First-principles data

At the rev-vdW-DF2 level, NiCl adsorbed on Si-terminated NiSi2(111) precovered with 15.6 Si per nm² (1.15 nm² cell) (remark: this method missed its lab check on clean surfaces; an adsorbed state may be short-lived) shows an E_form (ref. Ni(s), HCl(g), H2(g)) of -0.97 eV and a ΔΔE_ads vs. clean surface (positive = weaker binding) of 0.38 eV.